DFT results

compound  symmetry  system  method  remark  top zone-centre optical mode [cm^-1]
CuAgAl2Se2Te2  No. 1  -  GGA-PBEsol  without LO-TO splitting  347
Nb2Pd  No. 140  -  r²SCAN  without LO-TO splitting  303
H4SnP2F2  No. 12  -3% biaxial strain in the (001) plane, other dimensions held  PET-OMAD-S+D3(BJ) (machine-learned potential)  without LO-TO splitting  2424
CsBr2  C2/m  -  HSE  without LO-TO splitting  244
1T-tin(IV) selenide  No. 164  +2.25% shear strain between [11-20] and [0001]  optB88-vdW  without LO-TO splitting  226
Ti2W  No. 12  -  r²SCAN  without LO-TO splitting  255
TaHfWMo  No. 99  -  HSE  without LO-TO splitting  208
Mg4Au4Cd3Ga  No. 215  -  MACE-MPA-0 (machine-learned potential)  without LO-TO splitting  202
ordered SrS0.25Se0.75  No. 65  on the lattice of Ba4SSe3  GGA-PBEsol  without LO-TO splitting  152
Ag2Au  No. 139  +2% biaxial strain in the (001) plane  r²SCAN  without LO-TO splitting  151
Cs3Ag2Cl2Br3  No. 139  -1% uniaxial strain along [110]  r²SCAN  without LO-TO splitting  200
Sr2YScAg2Se6  No. 8  -  GGA-PBEsol  without LO-TO splitting  238